Calculations on [Si(C2H2O3)(OH)2(H2O)] (solvent: water) (trigonal bipyramidal, singlet, ligand bound by 1 alcohol O and 1 carboxyl O; ligand, in any protonation state: glycolate) with B3LYP-D4/C-PCM with 12 explicit outer waters yield a mean bond length from Si to the ligand's alcohol O of 1.676 Å, a mean coordination bond length ⟨Si–O(carboxyl)⟩ of 1.827 angstrom, a d_avg(Si–OH) of 1.663 angstrom, a Si–water bond distance (avg.) of 1.819 angstrom, a number of H-bonds donated to outer-shell waters of 4 and a number of solute–outer water hydrogen bonds with the solute as acceptor of 5.
With B3LYP-D4/C-PCM with 12 explicit outer waters, we obtain for [Si(C6H6O7)(OH)2(H2O)] (solvent: water) (trigonal bipyramidal, singlet, ligand bound by 1 alcohol O and 1 carboxyl O, protonated at carboxyl O ×2; ligand, in any protonation state: citrate) a mean bond length from Si to the ligand's alcohol O of 1.677 Å, a mean coordination bond length ⟨Si–O(carboxyl)⟩ of 1.844 angstrom, a d_avg(Si–OH) of 1.657 angstrom, a Si–water bond distance (avg.) of 1.806 angstrom, a number of H-bonds donated to outer-shell waters of 6 and a number of solute–outer water hydrogen bonds with the solute as acceptor of 7.